{"formula": "Ga-doped wurtzite Al₀.₆₇Sc₀.₃₃N with Ga on 8.33% of cation sites", "case": "(0001) film at +2% biaxial strain, one quasi-random Al28Sc16Ga4N48 cell", "xc": "r2SCAN+rVV10", "remark": "not checked against measurements", "lattice constant a [Å]": 3.331, "lattice constant c [Å]": 4.884}
{"formula": "reduced-density amorphous InGaZnO₄ (ρ = 4.75 g cm⁻³)", "case": "In atom (with a share of the trapped electrons; neighbours O at 2.09, 2.18, 2.26 and 2.38 Å; nearest metal In at 2.84 Å; 1.64 Å from the defect) at an O vacancy holding one H (charge -1; as H on metal; the missing O was bonded to 3 In; nearest metals In at 1.6 Å, In at 1.9 Å, In at 2.1 Å, Zn at 3.0 Å and Zn at 3.3 Å)", "xc": "DFT (r2SCAN)", "remark": "not checked against measurements; a learned potential made the glass; it may ionize in a larger cell; metals trap two of the electrons, and in HSE06 such forms are almost never as stable as charge +1; without the cell's charged background, about 0.2 eV higher per unit of positive charge; with the core hole its sign may differ", "initial-state In 1s binding-energy shift (relative to its element's mean in the defect-free film) [eV]": -0.37, "initial-state In 1s binding-energy shift (relative to the same atom without the defect) [eV]": 0.03}
{"formula": "isolated neutral Pd–W atom pair", "case": "lowest electronic state found, spin-unrestricted", "xc": "scalar-relativistic CCSD(T)", "remark": "unlike r2SCAN's", "net number of unpaired spins (1.6 Å apart)": 2}
{"formula": "amorphous ternary oxide containing indium and gallium in a mole ratio of 1 to 1", "case": "In atom (bonded to 5 O; 2.83 Å from the defect) at interstitial H (charge +1; as a hydroxyl; nearest metals In at 2.6 Å, In at 2.7 Å, Ga at 2.8 Å, In at 2.8 Å and Ga at 2.9 Å)", "xc": "HSE06 on r2SCAN geometries", "remark": "such values missed their lab check, which had only other elements; a learned potential made the glass", "quadrupole coupling C_Q of ¹¹⁵In [MHz]": 303}
{"formula": "In-Ga-Zn oxide (amorphous, 1:1:2 metal atomic ratio)", "case": "Zn atom (bonded to 4 O at 1.95 to 2.05 Å) (the lower in coupling of 2 such), defect-free, quenched sample 1", "xc": "LAK on r2SCAN geometries", "remark": "such values missed their lab check; a learned potential made the glass", "quadrupole coupling C_Q of ⁶⁷Zn [MHz]": -18.3}
{"formula": "[CrF₂(H₂O)₄]⁺(aq) = [CrF₂(OH)(H₂O)₃](aq) + H⁺(aq)", "xc": "LC-ωPBE-D3(BJ)/SMD//B3LYP-D4 with no outer waters and a literature proton hydration energy", "remark": "the same calculation in ωB97M-V/SMD missed its lab check; the method's mean absolute error on like measurements is 4.1 log units", "pKa at 25 °C": 6.0}
{"formula": "the gas-phase reaction Bi(tBu)Cl2 → BiCl2 + tBu", "xc": "CCSD(T)//PBE0-D3(BJ)", "remark": "not checked against measurements", "bond dissociation enthalpy at 298 K [kJ/mol]": 200.6}
{"formula": "free-standing (010) slab of nonpolar orthorhombic (Pbcn) Hf₀.₅Zr₀.₅O₂ with 4 cation layers", "case": "indexed on a 4.9 × 5.7 × 5.2 Å cell, Hf and Zr in alternate planes, bare", "xc": "r2SCAN+rVV10", "remark": "the same calculation in HSE06 missed its lab check; the k-mesh can miss a band edge", "ionisation energy (from the bulk band edge, face with the higher vacuum level) [eV]": 7.98, "ionisation energy (from the bulk band edge, face with the lower vacuum level) [eV]": 7.81}